Calculated properties

LDA gives BaMn$_{2}$As$_{2}$O (P4/mmm, No. 123) (parallel spins) a volume of 17.0 Å3/atom.